Cu with 0.41% Zr, 30 nm grains and Σ5(310) boundaries / PBE with saddles / solvent diffusion activation energy in the segregant-covered boundary: 1.35 eV / intragranular solute concentration: 0.027 at% / E_segr: -1.63 eV / log₁₀(τ/h): 6.25